Computed values

crystal, symmetry, case, method, remark, result, experimental value
Gd3TcO7, "Cmcm, no. 63", -, r2SCAN, the magnetic order is undecided, net magnetic moment 0.00 μB per atom, -
Pr3Ta2N6, "I4/mmm, no. 139", -, r2SCAN, -, shear strain at the peak stress 20 %; ideal shear strength of the (001) planes along a 12.47 GPa, -
PON9, "P2_1/c, no. 14", -, HSE06+D3, -, formation energy 0.30 eV per atom, -
MnOs3, "P6_3/mmc, no. 194", -, "r2SCAN+DMFT at 600 K with a fixed double counting, paramagnetic", -, "paramagnet's gap by DMFT 0.0 eV; mass enhancement by DMFT 1.20; electronic heat capacity coefficient γ by DMFT, per formula unit 8.9 mJ/(mol K²); largest instantaneous local moment along one axis by DMFT 2.02 μB; paramagnet's largest lasting local moment along one axis by DMFT 0.30 μB", -
CoRu7, "P-6m2, no. 187", (10-10) surface plane, r2SCAN, -, surface energy 2.97 J/m², -
MnNi3Ge2, P63/mmc, -, r2SCAN, -, bulk modulus 150 GPa, -
AlV2O4, Fd-3m, -, r2SCAN, -, shear modulus 91 GPa; Young's modulus 239 GPa, -
Y2Co5B4, Fmmm, -, r2SCAN, -, formation energy -0.45 eV per atom, -
SrPb2SnTe4, R-3m, -, r2SCAN, -, volume 35.1 Å³ per atom, -
Zr4ZnGa3, "Pmm2, no. 25", -, r2SCAN, -, volume 19.2 Å³ per atom, -
Ni2In-type Rb2S, P63/mmc, -, "diffusion Monte Carlo on cohesion (with LDA's fixed nodes, against r2SCAN)", -, correction by diffusion Monte Carlo to the cohesive energy 0.04 eV per atom, -
Mg3IrO6, "R3, no. 146", -, r2SCAN, -, bulk modulus 157 GPa, -
indium mononitride (InN), -, -, r2SCAN, -, formation energy -0.10 eV per atom, "formation enthalpy = -21 kJ/mol (wurtzite, 298 K)"
BiInS2, "Cmcm, no. 63", -, r2SCAN, -, net magnetic moment 0.00 μB per atom, -
Nb2Fe3Ga, "P6_3/mmc, no. 194", -, r2SCAN, -, volume 13.9 Å³ per atom, -
CeCuIn, "P-62m, no. 189", (11-21) surface plane, r2SCAN, -, surface energy 1.01 J/m², -